## SnSb2 in P-3m1, #164
r²SCAN+rVV10 results
volume: 29 Å³/atom

## Hg3Cd5As4Br4 in Pmm2, #25
r²SCAN+rVV10 results
volume: 30 Å³/atom

## Cs2SnH6 in Fm-3m, #225
r²SCAN results
volume: 20 Å³/atom

## CoRh2O4 in Imma, #74
r²SCAN+U results
volume: 11 Å³/atom